Computed values

| crystal | space group | case | method | remark | N$_p$↑ − N$_p$↓ in the atom's PAW sphere [electrons] |
|---|---|---|---|---|---|
| monoclinic zirconium dioxide | - | vacancy–vacancy defect pair (V$_{\mathrm{O}}$–V$_{\mathrm{Zr}}$), charge -1, spin 1/2, on the O site with 3 Zr at a mean 2.09 Å, about C1 symmetry, nucleus: O with 2 Zr at 2.15 to 2.22 Å, with the most spin | hybrid DFT (HSE06) | this charge is never the stable one | 0.707 |
| ordered Hf$_{0.5}$Zr$_{0.5}$O$_2$ | Pc | N–vacancy defect pair (N$_{\mathrm{O}}$–V$_{\mathrm{O}}$), polar orthorhombic phase, Hf and Zr in alternate (001) planes, charge 0, spin 1/2, on the O site with 1 Hf and 2 Zr at a mean 2.11 Å and the O site with 2 Hf and 2 Zr at a mean 2.19 Å, about C1 symmetry, nucleus: O with 2 Hf at 2.04 to 2.13 Å and 1 Zr at 2.16 Å, 3.19 Å from the atom with the most spin | hybrid DFT (HSE06) | - | 0.017 |
| sapphire (aluminum oxide) | - | Mg atom occupying an Al lattice site, charge +1, spin 1, about C1 symmetry, nucleus: O with 3 Al at 1.86 to 2.04 Å, 6.18 Å from the atom with the most spin | hybrid DFT (HSE06) | - | 0.551 |
| α-quartz SiO2 | P3221 | Al on Si's site next to As on Si's site, charge -1, spin 1/2, about C1 symmetry, nucleus: O with 1 Si at 1.61 Å and 1 As at 1.84 Å, 1.84 Å from the atom with the most spin | hybrid DFT (HSE06) | this charge is never the stable one | 0.178 |
| 2H-aluminum nitride | - | P atom occupying a N lattice site, charge +1, spin 1/2, about C3v symmetry, nucleus: N with 4 Al at 1.85 to 1.91 Å, 3.11 Å from the atom with the most spin, mean of 3 alike | hybrid DFT (HSE06) | - | 0.047 |
| InGaZnO$_4$ (IGZO) | P2/m | F–F defect pair (F$_{\mathrm{O}}$–F$_{\mathrm{i}}$), Ga and Zn ordered in rows, charge +2, spin 1, on the O site with 2 Ga and 2 Zn at a mean 1.99 Å, about C1 symmetry, nucleus: O with 1 Ga at 1.94 Å and 2 Zn at 2.05 Å, with the most spin | hybrid DFT (HSE06) | the defect's images may have set the spin's place | 0.634 |
| rutile stannic oxide | P4$_2$/mnm | Mg atom occupying a Sn lattice site, charge +1, spin 3/2, about Cs symmetry, nucleus: O with 2 Sn at 2.16 to 2.18 Å and 1 Mg at 2.22 Å, with the most spin, mean of 3 alike | hybrid DFT (HSE06) | a lower, rearranged state exists; the ground state is unsure | 0.729 |
| monoclinic hafnia | - | C–F defect pair (C$_{\mathrm{O}}$–F$_{\mathrm{i}}$), charge 0, spin 1/2, on the O site with 3 Hf at a mean 2.08 Å, about C1 symmetry, nucleus: O with 4 Hf at 2.11 to 2.26 Å, 2.95 Å from the atom with the most spin | hybrid DFT (HSE06) | a lower, rearranged state exists | 0.011 |
| anatase titania | - | Fe atom occupying a Ti lattice site, charge +2, spin 2, about Cs symmetry, nucleus: O with 1 Fe at 1.86 Å and 2 Ti at 1.99 to 2.01 Å, 1.86 Å from the atom with the most spin | hybrid DFT (HSE06) | a lower, rearranged state exists | 0.023 |
| rutile GeO2 | P42/mnm | N on O's site next to a vacancy of O, charge +2, spin 1/2, about C2v symmetry, nucleus: O with 3 Ge at 1.88 to 1.92 Å, 2.58 Å from the atom with the most spin, mean of 4 alike | hybrid DFT (HSE06) | - | 0.020 |
| sinoite (disilicon dinitride oxide) | - | O–vacancy defect pair (O$_{\mathrm{N}}$–V$_{\mathrm{Si}}$), charge -2, spin 1/2, about C1 symmetry, nucleus: N with 2 Si at 1.64 Å, 2.73 Å from the atom with the most spin | hybrid DFT (HSE06) | - | 0.126 |
| wurtzite gallium(III) nitride | P6$_3$mc | O–F defect pair (O$_{\mathrm{N}}$–F$_{\mathrm{i}}$), charge +1, spin 1/2, about C1 symmetry, nucleus: N with 4 Ga at 1.93 to 1.96 Å, 2.77 Å from the atom with the most spin | hybrid DFT (HSE06) | this charge is never the stable one | 0.052 |
| tetragonal SrTiO3 | I4/mcm | Cu on Ti's site, charge -2, spin 1/2, about C1 symmetry, nucleus: O with 1 Ti at 1.86 Å, 1 Cu at 1.98 Å and 4 Sr at 2.69 to 2.78 Å, 1.98 Å from the atom with the most spin, mean of 2 alike | hybrid DFT (HSE06) | some of the distortion may be the host's own | 0.048 |
| bixbyite indium(III) oxide | Ia-3 | N atom occupying an O lattice site, charge 0, spin 1/2, about C1 symmetry, nucleus: O with 4 In at 2.17 to 2.21 Å, 2.84 Å from the atom with the most spin | hybrid DFT (HSE06) | - | 0.031 |
| wurtzite ZnO | P63mc | As on O's site, charge 0, spin 1/2, about Cs symmetry, nucleus: O with 4 Zn at 1.96 to 1.98 Å, 3.32 Å from the atom with the most spin, mean of 2 alike | hybrid DFT (HSE06) | - | 0.023 |
| 4H-silicon carbide | P6$_3$mc | N–vacancy defect pair (N$_{\mathrm{C}}$–V$_{\mathrm{C}}$), 4H polytype, charge 0, spin 1/2, on the hexagonal site of C and the quasi-cubic site of C, about Cs symmetry, nucleus: N with 3 Si at 1.79 to 1.80 Å, part of the defect, 3.62 Å from the atom with the most spin | hybrid DFT (HSE06) | - | -0.004 |
| monoclinic gallium(III) oxide | - | N at an interstitial site, charge +1, spin 1, about Cs symmetry, nucleus: O with 3 Ga at 1.84 to 1.94 Å, 3.4 Å from the atom with the most spin, mean of 2 alike | hybrid DFT (HSE06) | - | 0.011 |
| beta-silicon nitride | - | N on the Si site, charge 0, spin 1/2, about C1 symmetry, nucleus: N with 2 Si at 1.64 Å, 2.31 Å from the atom with the most spin | hybrid DFT (HSE06) | - | 0.123 |